First-principles data

Ni at the Σ17 symmetric tilt GB in fcc Cu with boundary plane (410) and tilt axis [001], substitutional at Cu site, 3.79 solute atoms/nm²; DFT (r2SCAN) (remark: the solute's site lies off the boundary plane); closest Ni-Cu approach 2.46 Å; nickel solute charge by Bader partitioning -0.07 e; normal expansion relative to the clean grain boundary -0.04 Å